compound & symmetry & theory & remark & result \\
\hline
K$_{2}$CaCl$_{4}$ & No. 55 & r2SCAN+rVV10 shifted to the HSE06 gap & - & lowest photon energy with direct absorption coefficient α$_{dir}$ ≥ 1 μm⁻¹ 6.71 eV; computed absorption onset energy minus bandgap 0.13 eV; lowest photon energy with direct absorption coefficient α$_{dir}$ ≥ 10 μm⁻¹ 7.57 eV; direct contribution to the absorption coefficient at 589 nm 0.00 per μm; ideal solar cell efficiency for a 0.5 μm thick absorber with direct absorption only 0.0 % \\
Ba$_{4}$Zn$_{2}$Si$_{21}$ & No. 40 & r²SCAN & - & Bader partial charge averaged over Ba sites 1.31 e; Bader partial charge averaged over Zn sites 0.03 e; Bader partial charge averaged over Si sites -0.25 e \\
La$_{3}$NiGa$_{5}$ & No. 189 & r²SCAN & - & dip position in the reflection spectrum 740 nm; reflectance at the dip 56 % \\
Fr$_{3}$AuI$_{6}$ & No. 71 & r2SCAN+rVV10 & - & E$_{hull}$ 43 meV/atom; ρ 5.59 g/cm³; E$_{form}$ (SOC) -1.060 eV atom⁻¹ \\
C5H5AuClNO & P-1 & HSE06 & - & computed band gap 2.90 eV \\
Tl$_{2}$GaF$_{5}$ & No. 63 & HSE06 & - & computed band gap 5.19 eV \\
Y$_{2}$Cu$_{4}$AgGa$_{3}$ & No. 115 & r²SCAN & - & nearest-neighbour Cu–Ga distance 2.36 Å; nearest-neighbour Cu–Ag distance 2.54 Å; nearest-neighbour Y–Ga distance 3.11 Å \\
BaCrTe$_{3}$ & No. 57 & r2SCAN+rVV10 & - & Te 5p electron count per atom (filled states) 4.7; mean energy of the filled tellurium 5p states measured from the Fermi level -2.78 eV \\
Ba2Pd3In4Sn & P-4m2 & r²SCAN & - & L* value 82; CIELAB red-green coordinate a* 1; b* 14; C* 14 \\
CsCuBrF$_{2}$ & No. 63 & r2SCAN+U & - & net spin moment 0.00 μB per atom \\
Ca3Au2Bi & P-3m1 & r²SCAN & metallic, and in good metals electrons carry most of the heat & Pugh's ductility index (B/G) 2.17; speed of sound (longitudinal) 3.00 km/s; shear-wave speed c$_{s}$ 1.61 km/s; average sound velocity 1.79 km/s; T$_{D}$ 179 K; minimum phonon thermal conductivity 0.39 W/(m K) \\
orthorhombic Bi$_{2}$SiO$_{5}$ & No. 36 & r²SCAN & - & O 2p electron count per atom (filled states) 5.1; VBM-referenced center of mass of the occupied O 2p partial DOS -2.73 eV \\